| Formula | Space group | Case | Theory | E_f [eV per atom] |
|---|---|---|---|---|
| Cs6Pb3SnTe | P63mc | - | r2SCAN+rVV10 | -0.55 |
| palladium silver telluride Pd5AgTe | P4/mmm | - | r2SCAN | -0.19 |
| lithium iridium sulfide LiIrS2 | P-3m1 | - | r2SCANh | -0.95 |
| scandium titanium oxide Sc2TiO5 | Cmcm | - | r2SCAN+U | -3.70 |
| MgSi2Se5 | C2/c | - | r2SCAN+rVV10 | -0.71 |
| gallium ruthenium oxide Ga2RuO5 | P-1 | - | r2SCAN | -1.66 |
| strontium manganese oxide Sr4Mn3O9 | P321 | - | r2SCAN+U | -2.67 |
| AgCuTh2N2Te2 | P-4m2 | - | r2SCAN | -1.30 |
| PdIn2GeTe5 | P21 | - | r2SCAN+rVV10 | -0.30 |
| Ag2RhHfO5 | P21/m | - | r2SCAN | -1.49 |
| Co8Ir2Pd9Sn | P4/mmm | - | r2SCAN | -0.09 |
| Cr3SnN | P-4m2 | - | r2SCAN | -0.24 |
| Zr3B2P8O24F10 | P-1 | - | r2SCAN+rVV10 | -2.86 |
| ThFe2GeC | Cmcm | - | PBEsol | -0.46 |
| zirconium tantalum boride Zr4TaB2 | P63/mmc | - | r2SCAN | -0.37 |
| MnFeGeO4 | Pnma | - | r2SCAN+U+rVV10 | -1.84 |
| silver aluminum germanide Ag3AlGe2 | P21/m | - | r2SCAN | 0.02 |
| lanthanum indium gallium oxide La2InGaO6 | P21/c | non-spin-polarized | r2SCAN+U | -2.94 |
| titanium niobium oxide TiNb2O6 | P42/mnm | - | r2SCAN+U+rVV10 | -2.99 |
| KLi3Ti2F12 | R-3 | - | r2SCAN | -3.42 |
| bismuth aluminum oxide BiAl2O5 | P4/mmm | - | r2SCAN+rVV10 | -2.27 |
| Zr5B3 | R-3m | - | r2SCAN | -0.39 |
| copper gallium oxide Cu3GaO6 | R3 | - | r2SCAN+rVV10 | -0.98 |
| CoFe3In3O10 | R3m | - | r2SCAN+U | -1.75 |